Computed values

crystal & system & theory & remark & height h above the top non-H atom of the adsorbate-free slab [angstrom] \\
\hline
(0001)-oriented α-Al$_{2}$O$_{3}$ with its surface hydroxylated to 15.3 bridging OH per nm² & F atom (in F4P; bonded to P; F-P 1.59 Å; one of 2 alike) of reacted PF5 (split into F4HOP (with OH from the slab, with no bond to the surface) and F (on Al)), coverage 0.73 per nm² & r2SCAN+rVV10 & other products may be lower & 3.8 \\
a-SiO$_{2}$ (4.1 Si-CH$_{3}$/nm²) & Cl atom (bonded to Zr; Cl-Zr 2.41 Å; one of 2 alike) of intact adsorbed ZrCl4, coverage 0.69 per nm² & r2SCAN+rVV10 & one small patch, and a learned potential made the glass; at best metastable, as a reacted form is lower & 0.1 \\